## amorphous Ga-Zn mixed oxide with a molar Ga-to-Zn ratio of 1:2, H atom (of a hydroxyl; nearest O at 0.970 and 2.01 Å; its O has Zn at 1.93 Å (which has 4 O), Zn at 2.01 Å (4 O)) at interstitial H (charge +1; as a hydroxyl; nearest metals Zn at 2.5 Å, Zn at 2.7 Å, Zn at 2.8 Å, Ga at 2.8 Å and Ga at 3.1 Å)
r²SCAN results
remark: such values missed their lab check, which had only other elements; a learned potential made the glass; includes a lasting rearrangement of the glass
²H quadrupole coupling C_Q (eQV_zz/h): 0.281 MHz
EFG tensor asymmetry: 0.08

## RuO₃_ads on ruthenium (101̄5)
rev-vdW-DF2 results
remark: this method missed its lab check
adsorption energy, with more negative values meaning stronger binding: -6.37 eV
formation energy with Ru(s), H₂O(g) and H₂(g) as reference states: -0.31 eV

## OH-terminated amorphous HfO₂ (6.7 OH nm⁻²), reaction O-H* + Hf(OtBu)4 → O-Hf(OtBu)3* + tBuOH (Hf(OtBu)4 = tetrakis(tert-butoxo)hafnium) at a full inhibitor layer of acetic acid (bound by AcOH + OH* → C2H3O2* + H2O; 6.7 per nm²), less one molecule per cell,, 1.19 nm² periodic slab model
HSE06-D3(BJ)//r2SCAN+rVV10 results
remark: not checked against measurements; a surface atom is drawn up, over an unknown barrier; one patch of a glass that a learned potential made
reaction energy to the adsorbed products, relative to the separated reactants: -0.23 eV
reaction energy including product desorption, relative to the separated reactants: -0.01 eV

## aqueous oxidation of the Si-Si bond of SiH(GeH3)(SiH3)-SiH3 (a cluster model of SiGe) by HO2⁻, multistep oxidation in 1 M etchant with 3 extra explicit solvent waters
PBE0-D3(BJ)/SMD//B3LYP-D4 results
remark: this method missed its lab check; the change with temperature is unreliable
log10 k (Eyring, per bond, k in s⁻¹, 80 °C, 1 M etchant): 5.0

## Co substitutional at the Pt site of freestanding single-layer 1T-PtS₂
rev-vdW-DF2 results
remark: such values missed their lab check
transition level ε(1+/0) measured from the VBM: -0.30 eV
transition level ε(1+/0) measured down from the CBM: 2.06 eV
(+1/0) charge transition level relative to the vacuum level: -6.87 eV
transition level ε(0/1-) measured from the VBM: 0.78 eV
transition level ε(0/1-) measured down from the CBM: 0.98 eV
(0/-1) charge transition level relative to the vacuum level: -5.78 eV

## O-vacancy defect near the interface of an amorphous Al₂O₃ film on amorphous SiO₂, 1.2 Å into the amorphous Al2O3 from interface 1, total charge +1, reaction: H in the O vacancy → the vacancy + H on a nearby anion
HSE06 + transition-state theory with a kT/h prefactor results
remark: one path at one site in one model; an end point may not be fully relaxed; not checked against measurements
log₁₀ of the forward reaction rate (s⁻¹) including zero-point energy at 125 °C: -16.3
log₁₀ of the forward reaction rate (s⁻¹) including zero-point energy at 400 °C: -4.1
common logarithm of the zero-point-corrected back-reaction rate in s⁻¹ at 125 °C: 3.7
common logarithm of the zero-point-corrected back-reaction rate in s⁻¹ at 400 °C: 7.7

## β-Si3N4(0001) with 6.0 OH and 6.0 NH per nm², carrying the product of Ru(dmbd)(CO)3 → Ru(dmbd)(CO)2* + CO, H2 adsorbed, lateral cell area 1.50 nm², under 10 Pa of gas
transition-state theory on r2SCAN+rVV10 results
remark: not checked against measurements; the slab has a lower form
log10 of the equilibrium fractional coverage by the intact molecule at 250 °C, ignoring reactions: -7.7

## Ga₂O₃ (amorphous), Ga atom (with a share of the trapped electrons; neighbours O at 1.89, 1.95 and 1.96 Å; nearest metal Ga at 2.42 Å; 3.6 Å from the defect) at interstitial H (charge -1; as a hydroxyl; nearest metals Ga at 2.6 Å, Ga at 2.6 Å, Ga at 2.8 Å, Ga at 2.9 Å and Ga at 3.1 Å)
LAK ΔSCF on r2SCAN geometries results
remark: not checked against measurements; a learned potential made the glass; metals trap two of the electrons, and in HSE06 such forms are almost never as stable as charge +1; includes a lasting rearrangement of the glass; without the cell's charged background, about 0.2 eV higher per unit of positive charge
XPS chemical shift ΔEb of the Ga 2p level relative to its mean in the defect-free film: -0.88 eV

## N dangling bond (backed by two Si) with added H near the interface of SiO2 on Si3N4, 4.4 Å into the a-Si₃N₄ from interface 1
HISS results
remark: one site in one model; a lower structure may be missing; not checked against measurements
Eb(H) at constant q = 0 (vs. free H atom, Eb > 0 means bound): 4.97 eV
binding energy with respect to atomic H (positive = exothermic binding) at EF = EV of amorphous Si₃N₄: 4.54 eV
Eb(H) at EF = midgap of a-Si₃N₄ (vs. free H atom, Eb > 0 means bound): 4.17 eV
energy released on binding a free H atom, with the Fermi level at the conduction-band minimum of amorphous Si₃N₄: 1.53 eV

## production of SiH₃⁻ plus Ge(SiH₃)₂ by dissociative attachment of a free electron to vapor-phase Ge(SiH₃)₃
PBE0-D3(BJ)//ωB97X-D3(BJ) results
remark: not checked against measurements
thermochemical reaction threshold ΔE(0 K): 1.09 eV

## pair of neutral B and Rh atoms in vacuum, lowest-energy electronic solution found, vs. two non-interacting atoms
scalar-relativistic MP2 results
remark: not checked against measurements
V(r = 0.9 Å): 48.37 eV
V(r = 1 Å): 24.74 eV
V(r = 1.1 Å): 11.04 eV
V(r = 1.2 Å): 3.006 eV
V(r = 1.3 Å): -1.752 eV
V(r = 1.4 Å): -4.543 eV

## MgCp2 adsorbed on α-cristobalite SiO2(101) with 2.4 OSiMe3 and 2.4 OH per nm², coverage 0.61 per nm², intact
ωB97M-V//r2SCAN+rVV10 results
remark: not checked against measurements; one of several forms of this termination
Ead (negative values indicate attraction to the surface): -0.52 eV

## 4H-SiC (space group P6₃mc) in which Bi replaces 2.08% of the C atoms (1.0×10²¹ cm⁻³), neutral dopants periodically arranged on hexagonal sites (4 Si neighbors, symmetry 3m), undoped lattice constants from r2SCAN, SOC omitted
HSE06 on r2SCAN geometries results
remark: not checked against measurements
theoretical undoped band-gap energy Eg0: 3.136 eV

## bare (100) face of TiN, reaction RuO4 → RuO3* + O* at a full inhibitor layer of CF3COOH (bound by CF3COOH → C2O2F3* + ½ H2; 5.6 per nm²), 1.78 nm² periodic slab model
r2SCAN+rVV10 results
remark: not checked against measurements; other bonds change too; the inhibitors move aside, over an unknown barrier
reaction energy to the adsorbed products, relative to the separated reactants: -0.29 eV

## Rh (fcc) sigma-3 (112)[11̄0] symmetric tilt grain boundary containing W, Rh-site substitution, d = 3.6 Å from the GB plane, GB area per solute 0.71 nm²
r²SCAN results
remark: this method missed its lab check
solute segregation energy, referenced to a substitutional site in bulk Rh (negative values favour segregation): 0.12 eV

## CH₃CH₂CH₂CH₃ adsorbed on the Co/Si termination of CoSi(100)
detailed balance with unit sticking on rev-vdW-DF2 results
remark: this method missed its lab check on binding energies
log10 of the thermal desorption rate constant k_des in s⁻¹ at 200 °C: 10.1
log10 of the thermal desorption rate constant k_des in s⁻¹ at 300 °C: 11.0
log10 of the thermal desorption rate constant k_des in s⁻¹ at 400 °C: 11.7

## clean (111) surface of copper, band of the symmetric C-H stretch of CH3 bonded to C (one mode per cell) at the reacting site after the step EtSH → SEt* + H* (EtSH dissociates at a bond to H), slab model with a cell area of 0.9 nm²
rev-vdW-DF2 results
remark: not checked against measurements; the product may have lower forms
IR intensity per cell from the dynamic dipole normal to the surface: 0.3 km/mol

## one Cu atom on free-standing monolayer 1H-WSe2 with two Se vacancies, one in each face and as close as they can be
HSE06+rVV10 on r2SCAN+rVV10 geometries results
remark: the same calculation in r2SCAN+rVV10 missed its lab check
depth of the deepest binding site below the free-atom energy (positive if bound): 2.68 eV
transition-state energy relative to the isolated atom, for passage through the sheet: 0.18 eV
energy relative to an adatom on the pristine sheet at its deepest site: -1.77 eV
ETS for penetration vs. adatom on the pristine sheet: 1.09 eV

## hydroxylated m-ZrO₂(1̄11) with 4.5 bridging OH/nm², reaction C2H5O* → C2H4 + O* + H* at a full inhibitor layer of ethanol (bound by EtOH + OH* → C2H5O* + H2O; 4.5 per nm²), 1.33 nm² periodic slab model
rev-vdW-DF2//r2SCAN+rVV10 results
remark: r2SCAN+rVV10 missed its lab check on layers' densities and losses
activation barrier: 1.68 eV
reaction energy before product desorption: 0.95 eV
ΔE_rxn to the separated products: 1.24 eV
energy cost of desorbing the volatile by-product: 0.29 eV

## aqueous conversion of [Hf(OH)₄(H₂O)₂] and C₂H₆O₂ into [Hf(C₂H₅O₂)(OH)₃(H₂O)] with elimination of 2 H₂O, ligand, in any protonation state: ethylene glycol
LC-ωPBE-D3(BJ)/SMD//B3LYP-D4 with no outer waters results
remark: not checked against measurements, and ωB97M-V/SMD's mean absolute error on binding constants is 8.1 log units
log10 equilibrium constant (25 °C): 1.7

## CH₃CH₂CH₂CH* → CH₃CH₂CH₂C* + H* on the Al-terminated RuAl(100) surface
harmonic transition-state theory on optB88-vdW//rev-vdW-DF2 results
remark: the same calculation in rev-vdW-DF2 missed its lab check on barriers
log10(k1/s⁻¹), forward step, T = 200 °C: -1.9
log10(k1/s⁻¹), forward step, T = 300 °C: 0.7
log10(k1/s⁻¹), forward step, T = 400 °C: 2.5
log10 kb (s⁻¹ per site, unit coverages) at 300 °C: 6.0

## SiClI3 adsorbed on Si-terminated CoSi2(111)
rev-vdW-DF2 results
adsorption-induced change in zero-point energy: 0.01 eV
q_ads (Bader): -0.01 e
ΔWF on adsorption, 1.12 nm² per adsorbate: -0.06 eV
upper end of the adsorbate's harmonic vibrational spectrum: 536 1/cm

## indium gallium zinc oxide (ZnInGaO₄) (R3m), Pb substituting for Zn (Pb_Zn), growth conditions chosen to minimise the dopant's formation energy, chemical potentials of 0 eV (Pb) and -0.79 eV (Zn) referenced to the elements
r2SCAN with HSE06 band edges results
remark: not checked against measurements
charge-state +2 formation energy (EF at the VB maximum): -2.58 eV
charge-state +1 formation energy (EF at the VB maximum): -0.67 eV
charge-state 0 formation energy (EF at the VB maximum): 1.53 eV
midgap formation energy: 0.45 eV

## SiI3CH3 adsorbed on Si-terminated Mo3Si(110)
rev-vdW-DF2 results
adsorption-induced change in zero-point energy: 0 eV
q_ads (Bader): -0.56 e
ΔWF on adsorption, 1.35 nm² per adsorbate: -0.18 eV
upper end of the adsorbate's harmonic vibrational spectrum: 3034 1/cm

## amorphous In-Ga mixed oxide with a molar In-to-Ga ratio of 1:2, O atom (bonded to 3 Ga; 3.60 Å from the defect) at an O vacancy holding one H (charge +1; as H on metal; the missing O was bonded to 4 Ga; nearest metals Ga at 1.8 Å, Ga at 2.0 Å, Ga at 2.2 Å, Ga at 2.2 Å and Ga at 3.3 Å)
r²SCAN results
remark: not checked against measurements; a learned potential made the glass; without the cell's charged background, about 0.2 eV higher per unit of positive charge; with the core hole its sign may differ
initial-state O 1s binding energy relative to the average for oxygen in the defect-free film: 0.62 eV
ΔEB(O 1s, initial state) with respect to the same site in the defect-free cell: 0.13 eV

## SiF₂O(SiH₂O) ring + HF₂⁻ reaction (aqueous, Si-O cleavage at SiF₂-O, strained SiO₂ cluster model), 3 additional explicit H₂O, etchant at 1 mol L⁻¹, associative reaction path
r2SCAN-D4/SMD//B3LYP-D4 results
remark: this method missed its lab check
Δ‡G at 25 °C (greatest increase from the reactants or any preceding local minimum): 36.3 kJ/mol
log10 k (Eyring, per bond, k in s⁻¹, 25 °C, 1 M etchant): 6.4

## non-crystalline In–Ga–Zn oxide with [In]:[Ga]:[Zn] = 4:1:1, O atom (bonded to 3 In and 1 Ga; 2.94 Å from the defect) at an O vacancy holding two H (charge +2; as one H on metal and a hydroxyl; the missing O was bonded to 2 In, 1 Ga and 1 Zn; nearest metals In at 1.6 Å, Ga at 2.4 Å, In at 2.5 Å, Zn at 2.8 Å and In at 3.7 Å)
r²SCAN results
remark: not checked against measurements; a learned potential made the glass; without the cell's charged background, about 0.2 eV higher per unit of positive charge; with the core hole its sign may differ
initial-state O 1s binding energy relative to the average for oxygen in the defect-free film: 0.02 eV
ΔEB(O 1s, initial state) with respect to the same site in the defect-free cell: 0.04 eV

## non-crystalline In–Ga–Zn oxide with [In]:[Ga]:[Zn] = 1:3:2, O atom (bonded to 3 Ga at 1.84 to 1.91 Å), quenched structure 2, no defects
r2SCAN with semicore states results
remark: such values missed their lab check; a learned potential made the glass
oxygen-17 quadrupolar coupling C_Q: 5.21 MHz

## gas-phase dissociative electron attachment e⁻ + n-C3F7I → CF3CFCF2I⁻ (as loosely held pieces) + F, parent molecule: heptafluoro-1-iodopropane
PBE0-D3(BJ)//ωB97X-D3(BJ) results
remark: not checked against measurements
thermochemical reaction threshold ΔE(0 K): 1.31 eV

## an O vacancy in amorphous In-Ga-Zn oxide (In:Ga:Zn = 3:1:2), mean over samples
HSE06 (relaxed in HSE06) + transition-state theory with r2SCAN prefactors results
remark: a learned potential made the glass; not checked against measurements
lg(D / cm² s⁻¹) at 100 °C, Fermi level at EC, with trapping at charge 0: -20.8
lg(D / cm² s⁻¹) at 200 °C, Fermi level at EC, with trapping at charge 0: -16.7
lg(D / cm² s⁻¹) at 300 °C, Fermi level at EC, with trapping at charge 0: -13.9
lg(D / cm² s⁻¹) at 400 °C, Fermi level at EC, with trapping at charge 0: -12.1

## CH₄/Si(100)-(2×1)-Cl (one Cl bonded to each dimer atom), 0.85 intact molecules per nm²
RPBE-D3//r2SCAN+rVV10 results
remark: not checked against measurements
Ead (negative values indicate attraction to the surface): -0.11 eV

## yttrium ruthenium silicide (YRu₂Si₂) (I4/mmm), relaxed using the r2SCAN functional
PBEsol + Boltzmann transport with a constant mean free path results
remark: not checked against measurements
orbital magnetoresistance with the field perpendicular to the current (three-axis average, field × mean free path = 100 T nm): 0.45 %
orbital magnetoresistance with the field perpendicular to the current (three-axis average, field × mean free path = 1000 T nm): 17 %
longitudinal orbital MR (three-axis average, field × mean free path = 100 T nm): 0.18 %
longitudinal orbital MR (three-axis average, field × mean free path = 1000 T nm): 7.8 %